KBaUCl6 (P-31c) by r²SCAN+U -> spacing between the uppermost valence band and the next one of like spin 0.00 eV
MgScVS4 (Imma) by r2SCAN -> spacing between the uppermost valence band and the next one of like spin 0.01 eV
Cu3ZnW4O16 (P1) by r2SCAN -> spacing between the uppermost valence band and the next one of like spin 0.15 eV
ludwigite-type MgFe2O2(BO3) by r²SCAN+U -> spacing between the uppermost valence band and the next one of like spin 0.00 eV
IrF5 (C2/c) by r²SCAN+rVV10 -> spacing between the uppermost valence band and the next one of like spin 0.00 eV
orthorhombic perovskite SmFeO3 by r²SCAN+U -> spacing between the uppermost valence band and the next one of like spin 0.00 eV
MgV6O5F19 (P1) by r²SCAN+U+rVV10 -> spacing between the uppermost valence band and the next one of like spin 0.70 eV
AlUTiO6 (P-31c) by r²SCAN+U -> spacing between the uppermost valence band and the next one of like spin 0.63 eV
Ba3F8 (Cm) by r2SCAN -> spacing between the uppermost valence band and the next one of like spin 0.02 eV, absolute energy difference between the majority- and minority-spin VBMs 0.06 eV
AgPbF6 (P-1) by r2SCAN -> spacing between the uppermost valence band and the next one of like spin 0.11 eV
Na3PuO4(O2) (P21/c) by r2SCAN -> spacing between the uppermost valence band and the next one of like spin 0.00 eV
ilmenite-type MnSnO3 by r²SCAN+U -> spacing between the uppermost valence band and the next one of like spin 0.00 eV
Na3Fe2S4 (Pnma) by r2SCAN -> spacing between the uppermost valence band and the next one of like spin 0.00 eV
KNpCl6 (P-31c) by r²SCAN+rVV10 -> spacing between the uppermost valence band and the next one of like spin 0.30 eV
Cs2WBr6 (Fm-3m) by r²SCAN+U+rVV10 -> spacing between the uppermost valence band and the next one of like spin 0.01 eV
Gd2O2(SeO4) (I-42m) by r2SCAN -> spacing between the uppermost valence band and the next one of like spin 0.06 eV